Computed values

We ran transition-state theory on rev-vdW-DF2//r2SCAN+rVV10 on the etch step (*Si)3Si• + CH3Cl(g) → (*Si)3SiCl + CH3(g) (the dangling bond taking Cl from CH3Cl) on Si(111) with a full layer of F, one on each top Si atom (1.15 nm² cell) (remark: r2SCAN+rVV10 missed its lab check on barriers; semilocal DFT tends to lower or remove radicals' barriers) and found that its base-10 logarithm of the forward rate per unoccupied site in s⁻¹, from the gas at 1 Torr, 250 °C is 4.2, its base-10 logarithm of the forward rate per unoccupied site in s⁻¹, from the gas at 1 Torr, 600 °C is 4.0, its log10 of the rate constant (s⁻¹) from the adsorbed state at 25 °C is 10.0, its log10 of the rate constant (s⁻¹) from the adsorbed state at 250 °C is 11.1 and its log10 of the rate constant (s⁻¹) from the adsorbed state at 600 °C is 11.7.
We ran transition-state theory on HSE06-D3(BJ)//r2SCAN+rVV10 on the etch step (*GeH)(*Si)2SiF + HF(g) → (*Si)2SiF2 + *GeH2 (HF breaking the Si-Ge dimer bond) on Si0.5Ge0.5(100)-(2×1), with one H on each dimer atom (at the Si that starts bonded to F at 1.62, Si at 2.35, Si at 2.36 and Ge at 2.46 Å, whose 2.46 Å bond breaks, 1.22 nm² cell) (remark: r2SCAN+rVV10 missed its lab check on barriers; one random arrangement of the alloy) and found that its log10 of the forward rate per vacant site (s⁻¹) from the gas at a reactant partial pressure of 1 Torr and 25 °C is -15.5, its log10 of the forward rate per vacant site (s⁻¹) from the gas at a reactant partial pressure of 1 Torr and 250 °C is -7.5, its log10 of the forward rate per vacant site (s⁻¹) from the gas at a reactant partial pressure of 1 Torr and 600 °C is -3.1, its log10 of the rate constant in s⁻¹ for reaction from the adsorbed state at 25 °C is -11.0, its log10 of the rate constant in s⁻¹ for reaction from the adsorbed state at 250 °C is -0.8 and its log10 of the rate constant in s⁻¹ for reaction from the adsorbed state at 600 °C is 4.6.
When the etch step (*O)3SiF + PF5(g) → (*O)2SiF2 + *OPF4 (PF5 breaking the Si-O back bond) on α-cristobalite SiO2(101) at a single-silanol coverage of 4.9 groups/nm² (1.63 nm² cell) is calculated with transition-state theory on RPBE//r2SCAN+rVV10 (remark: r2SCAN+rVV10 missed its lab check on barriers), the log10 of the forward rate per vacant site (s⁻¹) from the gas at a reactant partial pressure of 1 Torr and 25 °C is -34.5, the log10 of the forward rate per vacant site (s⁻¹) from the gas at a reactant partial pressure of 1 Torr and 250 °C is -19.8 and the log10 of the forward rate per vacant site (s⁻¹) from the gas at a reactant partial pressure of 1 Torr and 600 °C is -11.8.